According to PBEsol on HSE06 geometries, a Zn dopant on an Al site next to a N dopant on an O site in α-Al<sub>2</sub>O<sub>3</sub> (R-3c) (charge 0, spin 1, about C1 symmetry, nucleus: Al with 5 O at 1.84 to 1.96 Å and 1 N at 1.94 Å, 1.94 Å from the atom with the most spin) has a ²⁷Al quadrupolar coupling constant of -3.30 MHz and an atomic spin population (Voronoi partitioning) of 0.008 electrons.
At the hybrid DFT (HSE06) level, a Ge dopant on an Al site next to a Ge dopant on an Al site in 2H-AlN (charge -1, spin 1/2, about Cs symmetry, nucleus: Al with 4 N at 1.82 to 1.90 Å, 4.42 Å from the atom with the most spin, mean of 2 alike) (remark: this charge is never the stable one) shows a ²⁷Al quadrupolar coupling constant of -4.07 MHz, a quadrupole asymmetry parameter of 0.45, an atomic spin population (Voronoi partitioning) of 0.001 electrons and a N<sub>s</sub>↑ − N<sub>s</sub>↓ in the atom's PAW sphere of 0.001 electrons.